Calculated properties

Si(111):Cl (1 Cl per top Si) after Cl → F exchange at 0.9 sites/nm², recoil ejection of F from the surface, PKA: F with 1 F–Si bond to the surface, depth from topmost atom: 0.46 Å, E_PKA = 6.7 eV, direction: outward normal, cell: 1.15 nm², temperature: 0 K, one trajectory / r²SCAN molecular dynamics / outward z-displacement of F at time 6.87 fs 0.53 angstrom / outward z-displacement of F at time 15.3 fs 1.06 angstrom / outward z-displacement of F at time 24.22 fs 1.50 angstrom / outward z-displacement of F at time 37.98 fs 2.03 angstrom / outward z-displacement of F at time 55.1 fs 2.56 angstrom / outward z-displacement of F at time 71.22 fs 3.00 angstrom
(111) surface of aluminum, initially bare, with 29.0 fluorine atoms added per square nanometer, recoil ejection of F from the surface, one trajectory with 10.41 eV imparted along the outward normal to the topmost atom, F, held to the surface by 2 F-Al bonds, 0.83 nm² surface cell at 0 K / r²SCAN molecular dynamics (remark: the fragment may still share charge with the slab where its flight was stopped) / outward z-displacement of F at time 5.35 fs 0.54 angstrom / outward z-displacement of F at time 11.3 fs 1.07 angstrom / outward z-displacement of F at time 16.98 fs 1.51 angstrom / outward z-displacement of F at time 24.87 fs 2.04 angstrom / outward z-displacement of F at time 34.03 fs 2.57 angstrom / outward z-displacement of F at time 42.61 fs 3.01 angstrom
initially bare monoclinic ZrO2(-111), then modified (O replaced by 2 F: 0.8 per nm²), recoil ejection of F from the surface, kick along the outward normal to the F atom, which has 2 F-Zr bonds to the surface and lies 0.18 Å below the highest atom, 1.33 nm² cell at 0 K, one trajectory after a recoil of 8.194 eV / r²SCAN molecular dynamics (remark: the fragment may still share charge with the slab where its flight was stopped) / outward z-displacement of F at time 6.01 fs 0.54 angstrom / outward z-displacement of F at time 12.57 fs 1.07 angstrom / outward z-displacement of F at time 18.66 fs 1.52 angstrom / outward z-displacement of F at time 26.87 fs 2.05 angstrom / outward z-displacement of F at time 36.12 fs 2.58 angstrom / outward z-displacement of F at time 44.61 fs 3.02 angstrom